DFT results

CsScSe2 (C2/c) by GGA-PBEsol -> calculated band gap 1.91 eV
magnesium tantalum oxide (Mg2Ta2O7) (C2/m), -1.5% uniaxial strain along [100] by mBJ -> median energy of the optical transitions 10.44 eV
Br5ClCrCs2 (I4mm), spins alternating (001) planes by HSE06 hybrid DFT -> magnetic moment 0.00 μB per atom
intermetallic La2Pd2ZnCd (P-3m1) by HSE06 hybrid DFT (remark: doubtful: it includes the strain energy of another functional's geometry) -> formation energy -0.72 eV per atom
C10H2F4O2Te (P-1) by DFT-LDA (remark: doubtful: it includes the strain energy of another functional's geometry) -> formation energy -0.43 eV per atom
iron telluride (Fe3Te4) (C2/m) by PET-OMat-S (machine-learned potential) (remark: not the ground state) -> shear modulus (Hill average) 43.27 GPa, Young's modulus (Hill average) 108.4 GPa, Poisson's ratio (Hill average) 0.253, longitudinal speed of sound in a polycrystal 4.027 km/s, transverse speed of sound in a polycrystal 2.317 km/s, elastic Debye temperature 282.4 K
intermetallic Ba3Sc2Bi4 (C2/m), -1.5% biaxial strain in the (100) plane by PET-MAD-S 1.6+D3(BJ) (machine-learned potential) -> volume 38.1 Å³ per atom
inverse perovskite GeOSr3 (Pnma), +2.4% uniaxial strain along [010] by WC -> calculated smallest direct gap 0.230 eV